YCu3Ga2Rh2O12 in Pn-3 by HSE06 → computed band gap Eg 1.15 eV
CuInZr2S6 in P2_1/m, no. 11 by HSE06 → computed band gap Eg 1.53 eV
GaSeBr in P3m1, no. 156 by r2SCAN+D4 → computed band gap Eg 1.99 eV
YSnO2F in P4/nmm, no. 129 by r2SCAN → computed band gap Eg 2.53 eV
CsCuMo3O10 in P2_1/m, no. 11 by HSE06 → computed band gap Eg 2.11 eV
Cs11La13N2Se18S5 in Pm, no. 6 by HSE06 → computed band gap Eg 2.16 eV
lanthanum silver oxysulfide in P4/nmm, no. 129 by DD-RSH-CAM with spin-orbit coupling → computed band gap Eg 2.80 eV
C17H23 in P-3, no. 147 by HSE06 → computed band gap Eg 3.10 eV